Calculated properties

| Compound | System | Theory | Remark | Result |
|---|---|---|---|---|
| bare Cu(111) surface | reaction [C3H7O]* + Ru(EtCp)2 → EtCp* + [C3H7O]Ru(EtCp) (Ru(EtCp)2 = bis(ethylcyclopentadienyl)ruthenium) at a full inhibitor layer of isopropanol (bound by iPrOH → C3H7O* + ½ H2; 3.4 per nm²), surface cell area 1.48 nm² | optB88-vdW//r2SCAN+rVV10 | not checked against measurements; a lower path may exist; an inhibitor lifts off the surface, over an unknown barrier; from a constrained structure, not a true saddle; includes a rearrangement of the surface; the products lie above the transition state; the top may be a constrained point on the way into the layer | transition-state level, with the zero of energy at the separated reactants 1.40 eV |
| bare Ru(0001) surface | reaction MoO2(acac)2 → MoO2(acac)* + acac* (MoO2(acac)2 = bis(acetylacetonato)dioxomolybdenum), surface cell area 1.57 nm² | rev-vdW-DF2//r2SCAN+rVV10 | r2SCAN+rVV10 missed its lab check on barriers; a higher saddle may lie on the way; an unconfirmed saddle | transition-state level, with the zero of energy at the separated reactants -2.64 eV |
| bare TiN(100) | reaction [C4H9S]* + ZrCp(NMe2)3 → NMe2* + [C4H9S]Zr(C5H5)(NMe2)2 (ZrCp(NMe2)3 = (cyclopentadienyl)tris(dimethylamido)zirconium) at a full inhibitor layer of butanethiol (bound by BuSH → C4H9S* + ½ H2; 5.6 per nm²), less one molecule per cell,, 1.78 nm² cell | r2SCAN+rVV10 | not checked against measurements; from a constrained structure, not a true saddle; the reference layer relaxed to a lower form | transition-state level, with the zero of energy at the separated reactants 3.84 eV |
| bare W(110) surface | reaction [C4H9S]* + Hf(OiPr)4 → OiPr* + [C4H9S]Hf(OiPr)3 (Hf(OiPr)4 = tetraisopropoxohafnium) at a full inhibitor layer of butanethiol (bound by BuSH → C4H9S* + ½ H2; 6.1 per nm²), surface cell area 1.48 nm² | rev-vdW-DF2//r2SCAN+rVV10 | not checked against measurements; a surface atom is drawn up, over an unknown barrier; an inhibitor lifts off the surface, over an unknown barrier; from a constrained structure, not a true saddle | transition-state level, with the zero of energy at the separated reactants 9.32 eV; reaction barrier from the adsorbed state 9.97 eV |
| amorphous HfO2 with 6.7 OH/nm² | reaction [C6H6N]* + GaMe3 → Me* + [C6H6N]GaMe2 (GaMe3 = trimethylgallium) at a full inhibitor layer of aniline (bound by aniline + OH* → C6H6N* + H2O; 4.2 per nm²), surface cell area 1.19 nm² | HSE06-D3(BJ)//r2SCAN+rVV10 | not checked against measurements; from a constrained structure, not a true saddle; one patch of a glass that a learned potential made | transition-state level, with the zero of energy at the separated reactants 1.18 eV; reaction barrier from the adsorbed state 1.76 eV |
| AlN(0001), with NH2 on three in four of the top Al atoms and NH3 on the rest, carrying the product of Ru(PhEt)(Et-chd) → Ru(PhEt)* + Et-chd | reaction Ru(PhEt)* + H2 → Ru(H2)* + PhEt (with the co-reactant's H-H bond parted), surface cell area 1.00 nm² | rev-vdW-DF2//r2SCAN+rVV10 | not checked against measurements; a higher saddle may lie on the way; a lower path may exist; the polar slab has an unscreened field; the precursor's own reaction is doubtful | transition-state level, with the zero of energy at the separated reactants 0.81 eV |
| bare cubic TaN(100), distorted | reaction Hf(NMe2)4 → C8H23HfN4* + H* (by C-H scission, on the surface's metal atoms; Hf(NMe2)4 = tetrakis(dimethylamido)hafnium) at a full inhibitor layer of bis(dimethylamino)dimethylsilane (bound by SiMe2(NMe2)2 → SiC4H12N* + C2H6N*; 1.3 per nm²), less one molecule per cell,, 1.54 nm² cell | rev-vdW-DF2//r2SCAN+rVV10 | not checked against measurements; its electronic state is in doubt; the ideal slab's distortion is peculiar to this cell | transition-state level, with the zero of energy at the separated reactants -2.79 eV; reaction barrier from the adsorbed state 0.23 eV; shift of the transition-state energy by the inhibitor, inhibited less uninhibited surface, each at its best site 0.05 eV; ΔE_rxn (separated reactants → adsorbed products) -3.47 eV |
| amorphous WO3 with 4.1 OH per nm² (a model of tungsten's native oxide), carrying the product of O-H* + Mo(MeCp)(CO)2(NO) → O-Mo(CO)2(NO)* + MeCpH | reaction Mo(CO)2(NO)* + H2 → Mo(CO)(NO)(H2)* + CO, surface cell area 1.46 nm² | rev-vdW-DF2//r2SCAN+rVV10 | not checked against measurements; an approximate top, which may be no true saddle; one patch of a glass that a learned potential made; the precursor's own reaction is doubtful | transition-state level, with the zero of energy at the separated reactants 1.10 eV |
| OH/H-terminated Si(100)-(2×1) (one of each per dimer, all OH on the same side of the dimer row) | reaction Ru(tmm)(CO)3 → Ru(tmm)(CO)2* + CO (Ru(tmm)(CO)3 = tricarbonyl(trimethylenemethane)ruthenium) at a full inhibitor layer of (dimethylamino)trimethylsilane (bound by SiMe3(NMe2) + H* → SiC3H9* + C2H7N; 3.4 per nm²), surface cell area 1.18 nm² | rev-vdW-DF2//r2SCAN+rVV10 | not checked against measurements; a surface atom is drawn up, over an unknown barrier; from a constrained structure, not a true saddle; its electronic state is in doubt; other bonds change too | transition-state level, with the zero of energy at the separated reactants 4.91 eV; reaction barrier from the adsorbed state 5.25 eV; shift of the transition-state energy by the inhibitor, inhibited less uninhibited surface, each at its best site 3.74 eV |
| amorphous Al2O3 with 7.2 OH/nm² | reaction MoCl5 → MoCl4* + Cl* at a full inhibitor layer of octylphosphonic acid (bound by OctPO3H2 → OctPO3H2*; 4.5 per nm²), less one molecule per cell,, surface cell area 1.11 nm² | optB88-vdW//r2SCAN+rVV10 | not checked against measurements; an unconfirmed saddle; one patch of a glass that a learned potential made; the reference layer relaxed to a lower form; the slab has a lower form | transition-state level, with the zero of energy at the separated reactants 0.68 eV; reaction barrier from the adsorbed state 1.95 eV; shift of the transition-state energy by the inhibitor, inhibited less uninhibited surface, each at its best site 2.26 eV |
| hydroxylated (0001) surface of hexagonal La2O3 with 10.0 OH groups per nm² | reaction [C6H6N]* + Ru(EtCp)2 → EtCp* + [C6H6N]Ru(EtCp) (Ru(EtCp)2 = bis(ethylcyclopentadienyl)ruthenium) at a full inhibitor layer of aniline (bound by aniline + OH* → C6H6N* + H2O; 3.3 per nm²), less one molecule per cell,, surface cell area 1.20 nm² | r2SCAN+rVV10 | not checked against measurements; from a constrained structure, not a true saddle; the constraint may raise the top; the slab has a lower form; the surface has many forms, and lower ones may exist; the true top may be higher | transition-state level, with the zero of energy at the separated reactants 3.35 eV; reaction barrier from the adsorbed state 4.30 eV |
| amorphous SiO2 with 4.1 OH/nm² | reaction O-H* + MoO2Cl2 → O-MoO2Cl* + HCl at a full inhibitor layer of benzoic acid (bound by PhCOOH + OH* → C7H5O2* + H2O; 3.4 per nm²), less one molecule per cell,, surface cell area 1.45 nm² | rev-vdW-DF2//r2SCAN+rVV10 | not checked against measurements; one patch of a glass that a learned potential made; the slab has a lower form | transition-state level, with the zero of energy at the separated reactants 0.24 eV; reaction barrier from the adsorbed state 1.03 eV; ΔE_rxn (separated reactants → adsorbed products) 0.08 eV; net reaction energy with reactants and products at infinite separation 0.13 eV |
| bare Co(0001) surface | reaction Hf(NMe2)4 → C8H23HfN4* + H* (by C-H scission; Hf(NMe2)4 = tetrakis(dimethylamido)hafnium) at a full inhibitor layer of butylphosphonic acid (bound by BuPO3H2 → PC4H10O3* + ½ H2; 5.4 per nm²), less one molecule per cell,, surface cell area 1.47 nm² | optB88-vdW//r2SCAN+rVV10 | not checked against measurements; from a constrained structure, not a true saddle | transition-state level, with the zero of energy at the separated reactants 3.40 eV; reaction barrier from the adsorbed state 4.36 eV |
| (0001)-oriented wurtzite ZnO with a hydroxyl-terminated surface carrying 5.6 bridged OH groups/nm² | reaction O-H* + Ru(EtCp)2 → O-Ru(EtCp)* + EtCpH (Ru(EtCp)2 = bis(ethylcyclopentadienyl)ruthenium) at a full inhibitor layer of butanethiol (bound by BuSH + OH* → C4H9S* + H2O; 5.5 per nm²), less one molecule per cell,, surface cell area 1.44 nm² | HSE06-D3(BJ)//r2SCAN+rVV10 | not checked against measurements; from a constrained structure, not a true saddle; the polar slab has an unscreened field | transition-state level, with the zero of energy at the separated reactants 4.33 eV; reaction barrier from the adsorbed state 4.89 eV; shift of the transition-state energy by the inhibitor, inhibited less uninhibited surface, each at its best site 3.35 eV |
| amorphous MoO3 with 4.1 OH per nm² (a model of molybdenum's native oxide) | reaction Ru(EtCp)2 → C14H17Ru* + H* (by C-H scission; Ru(EtCp)2 = bis(ethylcyclopentadienyl)ruthenium) at a full inhibitor layer of acetic acid (bound by AcOH + OH* → C2H3O2* + H2O; 4.1 per nm²), 1.46 nm² cell | HSE06-D3(BJ)//r2SCAN+rVV10 | not checked against measurements; a structure isn't fully relaxed; one patch of a glass that a learned potential made; other bonds change too; the reference layer relaxed to a lower form | transition-state level, with the zero of energy at the separated reactants -0.22 eV; shift of the transition-state energy by the inhibitor, inhibited less uninhibited surface, each at its best site -0.22 eV; ΔE_rxn (separated reactants → adsorbed products) -0.79 eV |
| bare Pt(111) surface | reaction Ru(tmm)(CO)3 → C7H5O3Ru* + H* (by C-H scission; Ru(tmm)(CO)3 = tricarbonyl(trimethylenemethane)ruthenium) at a full inhibitor layer of butanal (bound by butanal → C4H7O* + ½ H2; 5.4 per nm²), surface cell area 1.67 nm² | optB88-vdW//r2SCAN+rVV10 | not checked against measurements; a higher saddle may lie on the way; an unconfirmed saddle; the inhibitors move aside, over an unknown barrier; the reference layer relaxed to a lower form | transition-state level, with the zero of energy at the separated reactants 3.00 eV; reaction barrier from the adsorbed state 3.53 eV; shift of the transition-state energy by the inhibitor, inhibited less uninhibited surface, each at its best site 5.21 eV |